Calculated properties

Ra2MnPuO6 (Fmmm) by r2SCAN+U shifted to the HSE06 gap => n(0) 2.17, electronic contribution to the dielectric constant 4.73, 589 nm refractive index 2.25, Δn(λ → ∞) 0.125, birefringence value (Δn) at λ = 589 nm 0.139, Vd 17
YCuSeS (P3m1) by r2SCAN shifted to the HSE06 gap => n(0) 2.71, electronic contribution to the dielectric constant 7.35, 589 nm refractive index 3.01, Δn(λ → ∞) 0.026, birefringence value (Δn) at λ = 589 nm 0.030, direct optical absorption onset E_onset at 1 μm⁻¹ 2.79 eV
TiGeMoO6 (P-31c) by r2SCAN+U shifted to the HSE06 gap => n(0) 2.43, electronic contribution to the dielectric constant 5.90, 589 nm refractive index 2.68, Δn(λ → ∞) 0.034, birefringence value (Δn) at λ = 589 nm 0.144, direct optical absorption onset E_onset at 1 μm⁻¹ 1.89 eV
RbNaMoF6 (P-31c) by r2SCAN+U shifted to the HSE06 gap => n(0) 1.45, electronic contribution to the dielectric constant 2.09, 589 nm refractive index 1.46, Δn(λ → ∞) 0.010, birefringence value (Δn) at λ = 589 nm 0.011, direct optical absorption onset E_onset at 1 μm⁻¹ 5.54 eV
TlNiPaS3 (Cmcm) by r2SCAN shifted to the HSE06 gap => n(0) 3.08, electronic contribution to the dielectric constant 9.48, 589 nm refractive index 3.79, Δn(λ → ∞) 0.661, birefringence value (Δn) at λ = 589 nm 1.220, direct optical absorption onset E_onset at 1 μm⁻¹ 1.57 eV
LiFeHP2O7 (P-1) by r2SCAN+U shifted to the HSE06 gap => n(0) 1.65, electronic contribution to the dielectric constant 2.72, 589 nm refractive index 1.67, Δn(λ → ∞) 0.056, birefringence value (Δn) at λ = 589 nm 0.057, Vd 66
C6H16Cl6N4O4Re (P-1) by r2SCAN+rVV10 shifted to the HSE06 gap => n(0) 1.80, electronic contribution to the dielectric constant 3.25, 589 nm refractive index 1.86, Δn(λ → ∞) 0.257, birefringence value (Δn) at λ = 589 nm 0.315, Vd 19
CsNiIrBr6 (P312) by r2SCAN+U+rVV10 shifted to the HSE06 gap => n(0) 1.94, electronic contribution to the dielectric constant 3.77, 589 nm refractive index 2.01, Δn(λ → ∞) 0.062, birefringence value (Δn) at λ = 589 nm 0.086, Vd 16
K3Ag(SO4)2 (P-3m1) by r2SCAN shifted to the HSE06 gap => n(0) 1.59, electronic contribution to the dielectric constant 2.54, 589 nm refractive index 1.61, Δn(λ → ∞) 0.018, birefringence value (Δn) at λ = 589 nm 0.020, Vd 74
ordered Hg0.25Cd0.75F2 (Pm-3m) by r2SCAN shifted to the HSE06 gap => n(0) 1.64, electronic contribution to the dielectric constant 2.67, 589 nm refractive index 1.65, Vd 51, direct optical absorption onset E_onset at 1 μm⁻¹ 5.17 eV, computed onset energy in excess of the band gap Eg 0.98 eV
RbFeF3 (Cmmm) by r2SCAN+U shifted to the HSE06 gap => n(0) 1.53, electronic contribution to the dielectric constant 2.35, 589 nm refractive index 1.55, Δn(λ → ∞) 0.013, birefringence value (Δn) at λ = 589 nm 0.013, Vd 73
Cs2Te3 (Cmc2_1) by r2SCAN+rVV10 shifted to the HSE06 gap => n(0) 2.74, electronic contribution to the dielectric constant 7.53, 589 nm refractive index 3.31, Δn(λ → ∞) 1.044, birefringence value (Δn) at λ = 589 nm 1.558, direct optical absorption onset E_onset at 1 μm⁻¹ 1.27 eV
Rb2TlRhBr6 (Fm-3m) by r2SCAN+rVV10 shifted to the HSE06 gap => n(0) 2.41, electronic contribution to the dielectric constant 5.83, 589 nm refractive index 3.49, direct optical absorption onset E_onset at 1 μm⁻¹ 1.97 eV, computed onset energy in excess of the band gap Eg 0.01 eV, direct optical absorption onset E_onset at 10 μm⁻¹ 2.06 eV
Sc2Te5O13 (P-1) by r2SCAN+rVV10 shifted to the HSE06 gap => n(0) 2.14, electronic contribution to the dielectric constant 4.59, 589 nm refractive index 2.21, Δn(λ → ∞) 0.060, birefringence value (Δn) at λ = 589 nm 0.067, Vd 24
C10H10CuN2O6P2 (P-1) by r2SCAN+rVV10 shifted to the HSE06 gap => n(0) 1.67, electronic contribution to the dielectric constant 2.77, 589 nm refractive index 1.69, Δn(λ → ∞) 0.259, birefringence value (Δn) at λ = 589 nm 0.276, Vd 45
Ba2SbO2SBr (P2_1/m) by r2SCAN+rVV10 shifted to the HSE06 gap => n(0) 2.04, electronic contribution to the dielectric constant 4.15, 589 nm refractive index 2.10, Δn(λ → ∞) 0.178, birefringence value (Δn) at λ = 589 nm 0.213, Vd 21
CaMgSe2 (P4/mmm) by r2SCAN shifted to the HSE06 gap => n(0) 2.39, electronic contribution to the dielectric constant 5.72, 589 nm refractive index 2.56, Δn(λ → ∞) 0.002, birefringence value (Δn) at λ = 589 nm 0.004, direct optical absorption onset E_onset at 1 μm⁻¹ 2.35 eV
C10H10N2O3 (P2_1) by r2SCAN+rVV10 shifted to the HSE06 gap => n(0) 1.73, electronic contribution to the dielectric constant 3.01, 589 nm refractive index 1.78, Δn(λ → ∞) 0.222, birefringence value (Δn) at λ = 589 nm 0.254, Vd 24
Na3TcN3 (P2_1/c) by r2SCAN shifted to the HSE06 gap => n(0) 2.24, electronic contribution to the dielectric constant 5.02, 589 nm refractive index 2.40, Δn(λ → ∞) 0.437, birefringence value (Δn) at λ = 589 nm 0.581, direct optical absorption onset E_onset at 1 μm⁻¹ 2.61 eV
double perovskite Sr2CaMoO6 by r2SCAN shifted to the HSE06 gap => n(0) 2.10, electronic contribution to the dielectric constant 4.43, 589 nm refractive index 2.18, Δn(λ → ∞) 0.013, birefringence value (Δn) at λ = 589 nm 0.015, Vd 18
KSbOSe (Cc) by r2SCAN+rVV10 shifted to the HSE06 gap => n(0) 2.27, electronic contribution to the dielectric constant 5.15, 589 nm refractive index 2.46, Δn(λ → ∞) 0.245, birefringence value (Δn) at λ = 589 nm 0.344, direct optical absorption onset E_onset at 1 μm⁻¹ 2.73 eV
BaZrSi2O7 (C2) by r2SCAN shifted to the HSE06 gap => n(0) 1.77, electronic contribution to the dielectric constant 3.14, 589 nm refractive index 1.79, Δn(λ → ∞) 0.040, birefringence value (Δn) at λ = 589 nm 0.041, Vd 51
C17H21N (P-1) by r2SCAN+rVV10 shifted to the HSE06 gap => n(0) 1.70, electronic contribution to the dielectric constant 2.90, 589 nm refractive index 1.73, Δn(λ → ∞) 0.176, birefringence value (Δn) at λ = 589 nm 0.200, Vd 35
Gd2Ti2O7 (Cmc21) by r2SCAN shifted to the HSE06 gap => n(0) 2.15, electronic contribution to the dielectric constant 4.63, 589 nm refractive index 2.20, Δn(λ → ∞) 0.015, birefringence value (Δn) at λ = 589 nm 0.015, Vd 32 [measured: Gd2Ti2O7 (Fd-3m): refractive index 2.34 (film, approximate)]
ordered Ga0.5Al0.5Se (I4/mcm) by r2SCAN shifted to the HSE06 gap => n(0) 2.96, electronic contribution to the dielectric constant 8.77, 589 nm refractive index 3.44, Δn(λ → ∞) 0.100, birefringence value (Δn) at λ = 589 nm 0.192, direct optical absorption onset E_onset at 1 μm⁻¹ 1.69 eV
C15H17CuN5O (P2_1) by r2SCAN+rVV10 shifted to the HSE06 gap => n(0) 1.88, electronic contribution to the dielectric constant 3.54, 589 nm refractive index 1.97, Δn(λ → ∞) 0.293, birefringence value (Δn) at λ = 589 nm 0.350, Vd 11
Na2AuTeI6 (P1) by r2SCAN+rVV10 shifted to the HSE06 gap => n(0) 3.06, electronic contribution to the dielectric constant 9.37, 589 nm refractive index 3.12, Δn(λ → ∞) 0.633, birefringence value (Δn) at λ = 589 nm 1.953, direct optical absorption onset E_onset at 1 μm⁻¹ 0.72 eV
C13H16AgClN2 (P-1) by r2SCAN+rVV10 shifted to the HSE06 gap => n(0) 1.75, electronic contribution to the dielectric constant 3.05, 589 nm refractive index 1.78, Δn(λ → ∞) 0.175, birefringence value (Δn) at λ = 589 nm 0.194, Vd 28
Ca5Sb2As2 (Cmce) by r2SCAN+rVV10 shifted to the HSE06 gap => n(0) 3.11, electronic contribution to the dielectric constant 9.70, 589 nm refractive index 3.66, Δn(λ → ∞) 0.193, birefringence value (Δn) at λ = 589 nm 0.213, direct optical absorption onset E_onset at 1 μm⁻¹ 1.21 eV
NaPuVBr6 (P-31c) by r2SCAN+U+rVV10 shifted to the HSE06 gap => n(0) 1.85, electronic contribution to the dielectric constant 3.43, 589 nm refractive index 1.90, Δn(λ → ∞) 0.061, birefringence value (Δn) at λ = 589 nm 0.086, direct optical absorption onset E_onset at 1 μm⁻¹ 2.82 eV
LiNiPt2O6 (C2/m) by r2SCAN+U shifted to the HSE06 gap => n(0) 2.48, electronic contribution to the dielectric constant 6.14, 589 nm refractive index 3.01, Δn(λ → ∞) 0.603, birefringence value (Δn) at λ = 589 nm 1.221, direct optical absorption onset E_onset at 1 μm⁻¹ 2.22 eV
C6H8N6O4 (P-1) by r2SCAN+rVV10 shifted to the HSE06 gap => n(0) 1.78, electronic contribution to the dielectric constant 3.16, 589 nm refractive index 1.82, Δn(λ → ∞) 0.476, birefringence value (Δn) at λ = 589 nm 0.533, Vd 22